DFT results

Li2FCl (space group No. 156) by r²SCAN0+D4 → calculated minimum direct band gap 7.677 eV